First-principles data

C-type yttria, Al-on-Y substitution, charge +2, spin 1, on the Y site with 6 O at a mean 2.28 Å, about C2 symmetry, nucleus: O with 3 Y at 2.24 to 2.34 Å, with the most spin, mean of 2 alike; r2SCAN on HSE06 geometries (remark: in a test radical the isotropic part was over 25% off the all-electron value); isotropic part of the ¹⁷O hyperfine tensor -41.4 MHz; ¹⁷O anisotropic HFCC A_aniso (A∥ = A_iso + 2A_aniso) -53.8 MHz
amorphous 5:1:6 indium-gallium-zinc oxide, Zn atom (bonded to 4 O; 2.43 Å from the defect) at interstitial H (charge +1; as a hydroxyl; nearest metals Zn at 2.4 Å, Zn at 2.4 Å, In at 2.6 Å, Ga at 2.7 Å and In at 2.9 Å); LAK on r2SCAN geometries (remark: such values missed their lab check; a learned potential made the glass; the sign means little, as η is near 1); ⁶⁷Zn quadrupolar coupling constant C_Q 13.6 MHz
(101)-oriented α-cristobalite SiO2 with a single-silanol surface concentration of 4.9 × 10¹⁴ cm⁻², surface O atom (bonded to Si, and to W of the adsorbate; 0.3 Å below the adsorbate-free surface's top heavy atom) beside the adsorbed product of the step O-WCl4* + AlMe3 → O-WMeCl3* + AlMe2Cl (earlier: WCl5 binds at O-H and loses Cl as HCl), coverage 0.61 per nm²; r2SCAN+rVV10 (remark: the product may have lower forms); bonded O–Si distance 1.65 angstrom; length of the O-W bond to the adsorbed species 1.85 angstrom
clean rhodium (111) surface, ordered monolayer of the phosphonic acid C8H19O3P (R-PO(OH)2 → RPO3* + H2, R = octyl), 3.22 molecules per nm², 1 per cell; BEEF-vdW on rev-vdW-DF2 geometries (remark: this kind of calculation missed its lab check; such changes were mostly too negative); Φ_coated − Φ_uncoated -0.61 eV
amorphous indium gallium oxide with an atomic In:Ga ratio of 2:1, In atom (with a share of the trapped electrons; neighbours O at 2.13, 2.17, 2.24 and 2.40 Å; nearest metal Ga at 2.99 Å; 4.08 Å from the defect) at interstitial H (charge -1; as a hydroxyl; nearest metals In at 2.4 Å, In at 2.5 Å, In at 2.5 Å, In at 2.9 Å and Ga at 3.2 Å); r2SCAN ΔSCF (remark: not checked against measurements; a learned potential made the glass; it may ionize in a larger cell; metals trap two of the electrons, and in HSE06 such forms are almost never as stable as charge +1; includes a lasting rearrangement of the glass; without the cell's charged background, about 0.2 eV higher per unit of positive charge); In 3d core-level binding energy shift relative to the In average in the defect-free film -0.85 eV
an extra Co atom in amorphous MgAl2O4, charge -1, Fermi level at mid-gap, mean over cells' lowest sites; HSE06 on r2SCAN geometries (remark: not checked against measurements; a learned potential made the glass); E_sol (ref. free Co atom) 1.08 eV
Hf0.5Zr0.5O2 (polar orthorhombic Pca2₁) doped with Zn on 3.12% of the cation sublattice and charge-balanced by vacancies on 1.56% of O sites, clamped to the polar phase's (111) plane at 0% biaxial strain, in its own lowest orientation, one quasi-random Zr16Hf15ZnO63 cell; r2SCAN+rVV10; Bader charge of Zn (average) 1.37 e; Bader charge of Hf (average) 2.73 e; Bader charge of Zr (average) 2.69 e; Bader charge of O (average) -1.35 e
silicon-I, substitutional Zn paired with the Co interstitial, in its lowest form at each charge; HSE06 (remark: the spin is unsure; a charge isn't stable at this strain); formation energy relative to the unstrained crystal at -2% biaxial strain in the (001) plane, most stable orientation, defect charge +1, Fermi energy at the valence band edge 125 meV; formation energy relative to the unstrained crystal at +2% biaxial strain in the (001) plane, most stable orientation, defect charge +1, Fermi energy at the valence band edge 28 meV; ΔE_form (-1% strain, uniaxial stress ∥ [110], q = +1, E_F at VBM, most stable orientation) 57 meV
Si42C10O64 model of amorphous silicon oxycarbide containing 9 at.% carbon and no hydrogen, reaction Si-C + HBr → Si-Br + H-C of one molecule with one Si-C bond, at one 1.88 Å bond picked for a low transition state, with the attacked Si bonded to 2 O and 2 C, and the leaving C to 4 Si at angles of 87°, 109° and 139° to the bond, before the molecule comes; r2SCAN+rVV10 (remark: the glass is a bond-switching model); net charge on the attacked Si by Bader partitioning 3.02 e; AIM charge on the departing carbon atom -2.75 e
Cu3 Sn1 (Pmmn), cleavage fracture on (011) planes, D0a structure, axes b < c < a, cut between atomic planes 0.61 Å apart, with Cu outermost on both sides; RPBE on rescaled r2SCAN geometries (remark: not checked against measurements); relaxed work of separation W_sep in the 1×1 surface cell (both surfaces combined) 1.653 J/m²; ideal work of separation W_sep to create two unrelaxed surfaces 1.973 J/m²; σ_max of the rigid traction–separation curve (estimated at the r²SCAN peak position) 13.0 GPa
V_C near the SiO2/4H-SiC(1-100) interface, 0.2 Å into the 4H-SiC from interface 1, at a site bonded to 1 O + 3 Si; HISS (remark: one site in one model; the defect moves or rebonds away from this site; its rebonding leaves an atom further out short of a bond; not converged with the cell's size; the same calculation in HSE06 missed its lab check); defect effective U parameter centered on charge state -1 -0.03 eV
amorphous InGaZnO4 with 6.9 OH per nm², band of the O-H stretch of hydrogen-bonded OH bonded to Ga and In (one mode per cell) at the reacting site after the step O-SiH3* + H2O → O-SiH2(OH)* + H2 (earlier: SiH3(NiPr2) binds at O-H and loses NiPr2 as HNiPr2), 1.2 nm² cell; r2SCAN+rVV10 (remark: one small patch, and a learned potential made the glass; the product may have lower forms); mean bond length ⟨r⟩ of the stretching bonds 0.990 angstrom; Cartesian spring constant between the bonded atoms along the internuclear axis 36.8 eV/Å²; H-bond length d(H···O) 1.73 angstrom
fluorine substituting for oxygen in amorphous gallium zinc oxide with Ga:Zn = 2:1, at an O site originally bonded to Ga at 1.81 Å, Ga at 1.88 Å, Zn at 1.99 Å; DD-PBE0 (remark: a learned potential made the glass; not checked against measurements; one site in one model; includes a lasting rearrangement of the glass); Fermi level, counted upwards from the conduction band minimum, at which the ion takes two electrons and parts into a neutral O vacancy and a distant ion (charge +1) -0.54 eV
hydrogen-covered InN(0001), reaction GeH4(g) + H* → GeH3* + H2(g) (exchange with a surface group; the molecule's H atom bonds to the surface group's H atom, and the rest of the molecule stays on the surface) at a surface In atom, H on three top atoms in four, 1.30 nm² cell; r2SCAN+rVV10; Bader atomic charge Q(In) of the reacting atom in the transition-state structure 1.43 e; Bader atomic charge Q(Ge) of the reacting atom in the transition-state structure 0.91 e
Ti–O bond breaking mediated by two HF in the TiO2 model compound Ti(OH)3-OTi(OH)3 in water, 3 further explicit waters, etchant at 1 mol/L, its parts already together, an alternative to the lowest path found, a path on which the metal first binds the new group; ωB97M-V/C-PCM//B3LYP-D4 (remark: this method missed its lab check; the metal has fewer neighbors than in many solids, so may react far more easily than its film; the metal may hold too few waters; ωB97M-V's barriers on metals are below measured ones; forms with a further bridge, which can be much lower, were left out); Gibbs energy of activation at 25 °C taken as the largest increase from the reactants or any preceding minimum 71.2 kJ mol⁻¹
amorphous gallium zinc oxide with an atomic Ga:Zn ratio of 1:2, O atom (bonded to 3 Zn; 3.43 Å from the defect) at interstitial H (charge -1; as a hydroxyl; nearest metals Zn at 2.3 Å, Zn at 2.4 Å, Zn at 2.4 Å, Zn at 2.7 Å and Ga at 2.9 Å); LAK on r2SCAN geometries (remark: such values missed their lab check; a learned potential made the glass; it may ionize in a larger cell; metals trap two of the electrons, and in HSE06 such forms are almost never as stable as charge +1; includes a lasting rearrangement of the glass); ¹⁷O quadrupolar coupling constant C_Q 4.70 MHz
Al3 Pt2 (P-3m1), suspended 1.03 nm diameter [10-10]-oriented nanowire, 38 atoms per repeat, as Al22Pt16, 300 K, current along the wire; PBEsol + non-self-consistent spin-orbit coupling on rescaled r2SCAN geometries (remark: not checked against measurements); ballistic conductance G with a rigid -0.2 eV shift of the Fermi level 2.75 G₀; ballistic conductance G with a rigid -0.1 eV shift of the Fermi level 2.97 G₀; ballistic conductance G with a rigid +0.1 eV shift of the Fermi level 2.87 G₀; ballistic conductance G with a rigid +0.2 eV shift of the Fermi level 3.16 G₀
nickel monoaluminide (NiAl) (Pm-3m), vacancy-mediated migration of La, on Ni's site, paired with a vacancy of Ni, rich limits set by the pure elements or spontaneous vacancies, ignoring other compounds; PBEsol on r2SCAN geometries (remark: the same calculation in r2SCAN missed its lab check; may not be converged with the cell's size; diffusion in real samples may be far faster); activation energy of diffusion with equilibrium vacancies, Ni-rich 2.44 eV; activation energy of diffusion with equilibrium vacancies, Al-rich 1.32 eV
disilicon dinitride oxide (Si2N2O) (Cmc2_1), Be interstitial, in the lowest form on its migration path; r2SCAN (remark: a rival form or path lies close; not checked against measurements); Ω_rel for q = +2 with E_F at the valence-band maximum -4.1 Å3; charge-state +2 relaxation volume, Fermi level pinned to the conduction band edge 17.2 Å3
oxidation of the Ga–P bond in the GaP cluster model Ga(OH)2(H2O)-PH2 by Cl2 in aqueous solution, 3 further explicit waters, etchant at 1 mol/L, multistep oxidation; r2SCAN-D4/SMD//B3LYP-D4 (remark: this method missed its lab check; includes the metal's uptake of water; the metal may hold too few waters); Gibbs energy of the intermediate relative to the separated reactants (with the bond whole and no new group other than water on the metal after the oxidant has split, 25 °C) -228.3 kJ/mol
aluminum (100) surface, bare before adsorption, with 12.6 × 10¹⁴ S atoms/cm² adsorbed, reaction S(g) → S(surface), 1.27 nm² cell; RPBE//r2SCAN+rVV10 (remark: r2SCAN+rVV10 missed its lab check; a rebuilt layer, which a real surface needn't reach); average ΔE of reaction over the coverage range from zero to the present coverage -4.46 eV
amorphous 1:1:2 indium-gallium-zinc oxide, O atom (bonded to 2 In and 2 Zn; 2.73 Å from the defect) at interstitial H (charge -1; as H on metal; nearest metals Zn at 1.7 Å, Zn at 1.8 Å, Zn at 2.8 Å, Zn at 3.0 Å and In at 3.0 Å); r2SCAN (remark: such values missed their lab check; a learned potential made the glass; usually not the lowest form at this charge); ¹⁷O quadrupolar coupling constant C_Q -2.37 MHz; quadrupolar asymmetry 0.87
amorphous 2:1:2 indium-gallium-zinc oxide, Zn atom (neighbours O at 1.90, 1.96, 2.03 and 2.08 Å; nearest metal Zn at 2.68 Å; 3.79 Å from the defect) at interstitial H (charge +1; as a hydroxyl; nearest metals Zn at 2.4 Å, Zn at 2.5 Å, Zn at 2.5 Å, In at 2.6 Å and In at 3.0 Å); HSE06 on r2SCAN geometries (remark: such values missed their lab check; a learned potential made the glass; includes a lasting rearrangement of the glass); ⁶⁷Zn quadrupolar coupling constant C_Q 18.0 MHz; quadrupolar asymmetry 0.87
gas-phase reaction SiH(CH3)3 + CH3CH2OH → Si(CH3)3(OCH2CH3) + H2; ωB97X-D3(BJ); S(TS) − S(separated reactants) at 298 K and 1 bar on the singlet spin surface -161.9 J/(mol K); ZPE(TS) − ΣZPE(isolated reactants) for the singlet path -6.0 kJ mol⁻¹
reaction Ir(MeCp)(chd)* → Ir(chd)* + (MeCp)* on Ir(211) precovered with 7.7 O per nm², 1.82 nm² cell, chd: 1,3-cyclohexadiene; r2SCAN+rVV10//rev-vdW-DF2 (remark: the same calculation in rev-vdW-DF2 missed its lab check on clean surfaces' barriers; it binds differently on the clean surface; the top lies below the separated reactants or products); E_TS(covered) − E_TS(clean), both relative to the gas phase 1.70 eV
hydroxylated rutile SnO2(110), with 4.7 terminal OH and 4.7 bridging OH per nm², ordered monolayer of the silanetriol C18H40O3Si (O-H* + R-Si(OH)3 → O-Si(OH)2R* + H2O, R = octadecyl), 3.11 molecules per nm², 2 per cell; rev-vdW-DF2 (remark: this kind of calculation missed its lab check; sensitive to the slab's thickness; the silanes aren't cross-linked); height of the monolayer's topmost atom above that of the uncoated surface, excluding hydrogen atoms 14.1 angstrom
zircon (ZrSiO4), F-on-O substitution, charge 0, spin 1/2, about Cs symmetry, nucleus: Zr with 7 O at 2.12 to 2.34 Å, with the most spin; HSE06 (remark: not checked against measurements; this charge is never the stable one); e²qQ/h (⁹¹Zr) 17.2 MHz; η_EFG 0.73
the gas-phase dissociative electron attachment e⁻ + Mg(NEt2)(OH) → Mg(OH)⁻ + NEt2; CCSD(T)//ωB97X-D3(BJ) (remark: not checked against measurements); thermochemical reaction threshold ΔE(0 K) 1.94 eV
CuBr(110), reaction Cu(NH3)* + NH3(g) → Cu(NH3)2* at a top Cu atom (originally bonded to 3 Br), 1.78 nm² cell; HSE06-D3(BJ)//r2SCAN+rVV10 (remark: not checked against measurements; a state is an ion pair, not a neutral adsorbed molecule; the whole slab distorted, so it may not be the real surface); ligand-uptake reaction energy -0.44 eV
cubic MgO (100) slab model (rock salt, Fm-3m, 7 cation layers, no substrate), 3×3 cell, bare, doped with 1 Be for Mg per 79 Å² cell, dopants in the outermost cation layer; one-shot HSE06 on r2SCAN+rVV10 orbitals and geometries (remark: not checked against measurements); solution energy (taking up wurtzite BeO and giving off rock-salt MgO) 1.533 eV per Be
non-crystalline Al2O3 layer over a non-crystalline InGa3Zn2O8 underlayer, O atom (bonded to 1 H at 0.97 Å, 1 Zn at 2.01 Å and 1 Sn at 2.02 Å; bonded to the added H and Sn; 1.5 Å into the amorphous InGa3Zn2O8 from the interface) at Sn on Ga's site with added H (charge +2; 0.6 Å into the amorphous InGa3Zn2O8 from the interface) in a stack; PBEsol ΔSCF on HSE06 geometries (remark: atoms' shifts narrowly missed their lab check; one small model of the interface; includes a wider rearrangement of the stack; an unsure alignment); O 1s core-level shift relative to the same atom in the defect-free structure 1.27 eV; O 1s chemical shift due to initial-state effects, relative to the same atom in the defect-free system 0.81 eV; core-hole screening contribution to the O 1s shift with respect to the same atom in the absence of the defect 0.46 eV
bare Mo(110), band of the antisymmetric C-H stretch of CH3 bonded to C (the 3rd highest in wavenumber of 3 such; one mode per cell) at the reacting site after the step ZnEt2 → ZnEt* + Et*, 1.1 nm² cell; PBEsol (remark: the product may have lower forms); mean bond length ⟨r⟩ of the stretching bonds 1.107 angstrom